Computed values

Ga2TaO5 (Pca21) by r²SCAN -> density 7.13 g/cm^3, energy above the convex hull of competing phases 35 meV atom⁻¹, E_coh per atom 5.90 eV per atom
Sn2InCuSiN4 (P21/c) by r2SCAN+rVV10 -> density 6.25 g/cm^3, energy above the convex hull of competing phases 99 meV atom⁻¹, E_coh per atom 4.48 eV per atom
MoZr2GaN5 (C2/m) by r²SCAN -> density 6.35 g/cm^3, energy above the convex hull of competing phases 129 meV atom⁻¹, E_coh per atom 5.96 eV per atom, N(EF) 0.14 per eV per atom
Sc2LaGe3 (Cmcm) by r²SCAN -> density 5.64 g/cm^3, energy above the convex hull of competing phases 111 meV atom⁻¹, E_coh per atom 4.75 eV per atom, N(EF) 0.66 per eV per atom
GaLiI4 (P21/c) by r2SCAN+rVV10 -> density 4.50 g/cm^3, energy above the convex hull of competing phases -28 meV atom⁻¹, E_coh per atom 2.59 eV per atom
Na2CsSbSe4 (I-42m) by r2SCAN+rVV10 -> density 3.89 g/cm^3, energy above the convex hull of competing phases 9 meV atom⁻¹, E_coh per atom 3.02 eV per atom
RuFeP3 (Pmn21) by r2SCAN+rVV10 -> density 6.29 g/cm^3, energy above the convex hull of competing phases 33 meV atom⁻¹, E_coh per atom 5.03 eV per atom, N(EF) 0.03 per eV per atom
Ba3Sb2P4 (P21/c) by r²SCAN -> density 4.65 g/cm^3, energy above the convex hull of competing phases 62 meV atom⁻¹, E_coh per atom 3.66 eV per atom
Ni8HgO9 (R-3m) by r2SCAN+U -> density 7.61 g/cm^3, energy above the convex hull of competing phases 15 meV atom⁻¹
VB4 (Pnnm) by r²SCAN -> density 4.00 g/cm^3, energy above the convex hull of competing phases 144 meV atom⁻¹, E_coh per atom 6.21 eV per atom, N(EF) 0.31 per eV per atom
Ga2FeTe5 (Pmn21) by r2SCAN+rVV10 -> density 6.04 g/cm^3, energy above the convex hull of competing phases 35 meV atom⁻¹, E_coh per atom 3.18 eV per atom, N(EF) 0.13 per eV per atom
Zn3La2P4 (P21/m) by r2SCAN+rVV10 -> density 5.19 g/cm^3, energy above the convex hull of competing phases -5 meV atom⁻¹, E_coh per atom 4.07 eV per atom
La2MnN3 (Immm) by r²SCAN -> density 6.80 g/cm^3, E_coh per atom 5.52 eV per atom
CuLa3O5 (P21/m) by r²SCAN -> density 6.13 g/cm^3, energy above the convex hull of competing phases 37 meV atom⁻¹
BeB2 (P63/mmc) by r²SCAN -> density 2.62 g/cm^3, E_coh per atom 5.25 eV per atom, N(EF) 0.031 per eV per atom [measured: BeB2 (phase not stated): density 2.42 g/cm³ (pycnometry)]
TaZn2Y2N5 (Cmc21), no spin by r²SCAN -> density 6.90 g/cm^3, E_coh per atom 5.45 eV per atom
Co2MnSi (P4/mmm) by r²SCAN -> density 7.61 g/cm^3, energy above the convex hull of competing phases 77 meV atom⁻¹, E_coh per atom 4.75 eV per atom, N(EF) 0.31 per eV per atom
Sc2Ca2O5 (C2/m) by r²SCAN -> density 3.44 g/cm^3, E_coh per atom 6.48 eV per atom
Sc2SbTe3 (P-3m1) by r2SCAN+rVV10 -> density 5.41 g/cm^3, energy above the convex hull of competing phases 56 meV atom⁻¹, E_coh per atom 4.27 eV per atom, N(EF) 0.13 per eV per atom
Ni2SiTe4 (R-3m) by r2SCAN+rVV10 -> density 7.09 g/cm^3, energy above the convex hull of competing phases 27 meV atom⁻¹, E_coh per atom 3.74 eV per atom, N(EF) 0.42 per eV per atom
Sr6O14 (C2/m) by r2SCAN+rVV10 -> density 4.49 g/cm^3, energy above the convex hull of competing phases 7 meV atom⁻¹, E_coh per atom 4.53 eV per atom
Mn3MgCu2O8 (P4332) by r2SCAN+rVV10 -> density 5.30 g/cm^3, energy above the convex hull of competing phases -22 meV atom⁻¹, E_coh per atom 5.02 eV per atom
RuAu2O3 (Pm) by r²SCAN -> density 10.46 g/cm^3, energy above the convex hull of competing phases 51 meV atom⁻¹
TiAu2Si (Pnma) by r²SCAN -> density 11.69 g/cm^3, energy above the convex hull of competing phases 150 meV atom⁻¹, E_coh per atom 4.30 eV per atom, N(EF) 0.36 per eV per atom